Within r2SCAN+rVV10 on rev-vdW-DF2 geometries, an ordered monolayer of the alcohol C10H5F17O (R-OH → RO* + ½ H2, R = 1H,1H,2H,2H-perfluorodecyl) on bare Ta(110) (2.61 molecules per nm², 1 per cell) (remark: not checked against measurements) is found to have a monolayer formation energy per molecule from the uncoated substrate and the vapor (negative values favorable) of -3.23 eV and a work function of the surface without the monolayer of 5.02 eV. a dangling bond of Si3≡C• type near the Al2O3/4H-SiC(0001) interface (0.9 Å into the 4H-SiC from interface 2, the C face, (000-1), of 4H-SiC against Al2O3, total charge 0, reaction: C-H → bare C + H on a nearby anion) was studied in HISS + transition-state theory with a kT/h prefactor (remark: one path at one site in one model; a higher saddle may be missing; the same calculation in HSE06 missed its lab check), where its log10(k_f/s⁻¹) with zero-point energy correction at 125 °C equals -39.8, its log10(k_f/s⁻¹) with zero-point energy correction at 400 °C equals -18.0, its log10 of the ZPE-corrected reverse rate constant in s⁻¹ at 125 °C equals 1.9 and its log10 of the ZPE-corrected reverse rate constant in s⁻¹ at 400 °C equals 6.6. near-interfacial H_i defect in an a-La2O3/a-SiO2 stack (3.5 Å into the amorphous SiO2 from interface 2, bonded to 1 O at charge +1, bonded to 1 Si at charge -1) was studied in hybrid DFT (HSE06) (remark: one site in one model; a metastable level; its depth differs with its charge; this method missed its lab check; includes rebonding), where its mass-weighted structural difference between the equilibrium geometries in charge states 0 and -1 equals 9.6 amu^½ Å. Within ωB97M-V/SMD//B3LYP-D4, the wet-etch scission of the Si-Si bond of the Si-rich SiN_x model cluster SiH2(NH2)-SiH3 by HF (3 further explicit waters, etchant at 1 mol/L, associative path) (remark: this method missed its lab check; the change with temperature is unreliable; probably overstates the barrier, as another protonated group would leave first) is found to have a largest free energy barrier at 80 °C measured from the reactants or any preceding minimum of 86.2 kJ/mol and a log10 of the reaction rate per bond in 1/s from the Eyring equation at 80 °C with 1 M etchant of 0.1. Within HSE06//r2SCAN+rVV10, GaN(10-10) with one OH on each top Ga and one H on each top N, after adsorption of 1.0 HCl per nm² (0.99 nm² cell) (remark: a rebuilt layer, which a real surface needn't reach) is found to have a ΔE_vac vs. the unmodified surface (referenced to the potential deep in the slab) of 0.06 eV. Within DFT (r2SCAN), Al at the Σ3 (112)[1-10] coherent twin boundary in bcc W (1.36 solute atoms per nm²) (remark: this method missed its lab check) is found to have a lowest segregation energy E_seg,min with respect to the most stable solute site in bulk W (negative if bound) of -0.19 eV. Within r2SCAN-D4/SMD//B3LYP-D4 with no outer waters, the aqueous equilibrium [Sn(C2H4O2)(OH)(H2O)2]⁺ + C2H3O2⁻ ⇌ [Sn(C2H3O2)2(H2O)2] + H2O (ligand, in any protonation state: acetate) (remark: the same calculation in ωB97M-V/SMD missed its lab check; the method's mean absolute error on like measurements is 10.1 log units) is found to have a base-10 logarithm of the binding constant K at 25 °C of 9.1. the aqueous cleavage of the Ge-Ge bond of Ge(OH)2F-GeH3 (a cluster model of germanium) by F⁻ (3 further explicit waters, etchant at 1 mol/L, associative path) was studied in ωB97M-V/C-PCM//B3LYP-D4 (remark: this method missed its lab check; the change with temperature is unreliable; B3LYP-D4 and ωB97M-V disagree, so the saddle may be misplaced; a lower path may exist; ωB97M-V's barriers for Ge and SiGe are far above those from measured etch rates), where its log10 of the reaction rate per bond in 1/s from the Eyring equation at 80 °C with 1 M etchant equals -6.2. Within PW6B95-D3(BJ)//ωB97X-D3(BJ), an intermediate of the gas-phase protolysis Pt(CH3)2CpCl + HCl → Pt(CH3)CpCl2 + CH4 (singlet, whose only reacting bonds are the old Pt-C and the new H-C) (remark: not checked against measurements) is found to have an enthalpy change from the free reactants at 298 K of 130.0 kJ/mol. An In atom (bonded to 5 O at 2.09 to 2.19 Å) in indium gallium oxide (amorphous, 1 In per 1 Ga) (defect-free, quenched sample 7) was studied in r2SCAN with semicore states (remark: such values missed their lab check, which had only other elements; a learned potential made the glass), where its indium-115 quadrupolar coupling C_Q equals 267 MHz. Within G0W0@ωB97X-D3(BJ)//ωB97X-D3(BJ), gaseous Si(NH2)2 (name: diamidosilicon) is found to have a binding energy of occupied level 7 counted down from the HOMO, degenerate levels counted once of 17.4 eV. Within DFT-PBEsol, the band of the Si-O stretch of OH bonded to Si (2 modes per cell) at the reacting site before the step O-H* + (O)2Hf(NEtMe)2* → (O)3Hf(NEtMe)* + HNEtMe (earlier: Hf(NEtMe)4 binds at O-H and loses NEtMe as HNEtMe, then the grafted group loses NEtMe as HNEtMe to another O-H) on amorphous SiO2 with 4.1 OH per nm² (1.5 nm² cell) (remark: such values missed their lab check in r2SCAN+rVV10; one small patch, and a learned potential made the glass) is found to have an intensity-weighted harmonic frequency ΣI_iω_i/ΣI_i of 976 1/cm.